DFT results

When Ni2TaGa in Fm-3m is calculated with r2SCAN, the formation energy from the elements is -0.37 eV per atom.
We ran r2SCAN+rVV10 on HgCd2BeTe4 in I-42m and found that its formation energy from the elements is -0.40 eV per atom.
We ran r2SCAN on AlTaO4 in I41/a and found that its shear modulus is 83 GPa and its elastic modulus (E) is 225 GPa.
When Ca2Fe2TaN5 in C2/m is calculated with r2SCAN, the energy by which FM order is favored over the best competing order is -331 meV per magnetic atom.
We ran r2SCAN+D4 on W3Te2S12 in P1 and found that its formation energy from the elements is -0.42 eV per atom.
When RaBiO3 in R3 is calculated with r2SCAN, the formation energy from the elements is -1.82 eV per atom.
When ZrTiVMn3(110) surface in P4mm is calculated with r2SCAN, the surface formation energy is 1.73 J/m^2.
We ran r2SCAN+rVV10 on Mn2GeTaSe6 in P312 and found that its formation energy from the elements is -0.66 eV per atom.